First-principles data

We ran DFT (PBE) on Co3Cu5 (P2/m) and found that its volume is 11.6 Å³ per atom. When AlGaIn₂P₄ (R3m) is calculated with rSCAN, the calculated smallest direct gap is 1.183 eV. We ran HSE06@PBE on SSeSi (I2₁2₁2₁) and found that its calculated band gap is 3.51 eV. When Al₂GaN₃ (C222) (under 2.5 GPa) is calculated with DFT-LDA, the hole mass (harmonic mean over directions) is 0.620 m_e. We ran RPBE on a 2D sheet of CoFeO₄ and found that its density of states within about 0.2 eV of the Fermi level is 0.574 states/eV per atom, its spin polarisation near the Fermi level is -76.19 % and its largest spin moment on one atom is 1.891 μB. As measured, unstrained BaO3Ti (tetragonal, P4mm) has a band gap of 3.2 eV. When BaO₃Ti (C222₁) (+0.5% uniaxial deformation along [001]) is calculated with PBEsol0, the calculated band gap is 4.37 eV. As measured, unstrained FRb (rock salt, Fm-3m) has a band gap of 10.3 eV (mostly low-temperature values). When FRb (Fm3̄m) (uniaxial [110] strain of +2%, laterally clamped) is calculated with GW (G₀W₀@PBE), the calculated smallest direct gap is 9.421 eV. When InO₆ScY₂ (R3) (ε_biax = -3% in the (101̄0) plane) is calculated with DFT (PBEsol), the energy relative to the unstrained cell is 16.85 meV/atom and the mean in-plane stress, positive in tension is -6.688 GPa. When CoGeNi₃Si₃ (Pm) (ε_biax = -1.2% in the (001) plane) is calculated with DFT-LDA, the calculated band gap is 0.00 eV. We ran DFT (PBEsol) on TiCrN2 (R-3m) (at 3 GPa) and found that its lattice constant a is 2.970 Å, its lattice constant c is 13.77 Å, its density is 6.056 g/cm³, its mean distance to the nearest neighbour is 2.053 Å, its shortest distance from N to its first shell of neighbours is 2.043 Å and its longest distance from N to its first shell of neighbours is 2.084 Å. When BiF₂O₂V (C2/c) is calculated with PBE+U, the net magnetic moment is 0.00 μB per atom. When BiO₆Pb₂Sc (P4/mmm) is calculated with DFT (PBEsol), the volume is 14.2 Å³ per atom. We ran DFT (PBE) on CdPbS₂ (P4/mmm) and found that its volume is 23.9 Å³ per atom. We ran PET-OMat-S+D3(BJ) (machine-learned potential) on Na₂O₆SnW (R3̄) and found that its volume is 12.0 Å³ per atom. We ran DFT-LDA on In6SbBi (P-6m2) (remark: doubtful: it includes the strain energy of another functional's geometry) and found that its formation energy is 0.16 eV per atom. Measurements on unstrained FeNi3 (Cu3Au type, Pm-3m) find a saturation moment per atom of 1.2 μB (0 K, ordered state). When FeNi₃ (Pmmn) ((001)-plane biaxial strain: +3%, cell clamped out of plane) is calculated with WC, the net magnetic moment is 1.20 μB per atom.